A surface Hf atom (bonded to 3 O and 4 F, and to S of the adsorbate; 2.1 Å below the adsorbate-free surface's top heavy atom) beside intact adsorbed H2S on surface-fluorinated (-111)-oriented monoclinic HfO₂ (fluorine areal density 18.3 nm⁻²) (coverage 0.76 per nm²) was studied in HSE06 ΔSCF on r2SCAN+rVV10 geometries (remark: its lab check passed, but had no case like this; the surface is metastable, as it has a lower form; a bond of the surface opens; less sure for a transition metal in a compound), where its EB(Hf 4f7/2) − EB(substrate Hf 4f7/2) equals 0.98 eV.